Computed values

According to r2SCAN with HSE06 band edges, Mo(Hf) in ferroelectric orthorhombic hafnium oxide (in the growth that favours it most) has a defect formation energy at the valence band maximum (q = +2) of -4.20 eV, a defect formation energy at the valence band maximum (q = +1) of -1.85 eV, a defect formation energy at the valence band maximum (q = 0) of 0.83 eV, a defect formation energy at the valence band maximum (q = -1) of 4.81 eV, a defect formation energy at the valence band maximum (q = -2) of 9.99 eV and a defect formation energy at the valence band maximum (q = -3) of 15.25 eV.
At the r2SCAN with HSE06 band edges level, C(O) in body-centered tetragonal niobium dioxide in I4_1/a (site 16f at 0.01 0.37 0.99, in the growth that favours it most) (remark: further charges may be stable; The perfect crystal gains by a distortion that a defect or a carrier set off in another calculation, so it is probably unstable at 0 K, and these numbers are for the undistorted form) shows a defect formation energy at the valence band maximum (q = 0) of 2.13 eV, a defect formation energy at the valence band maximum (q = -1) of 3.14 eV and a defect formation energy at the valence band maximum (q = -2) of 4.21 eV.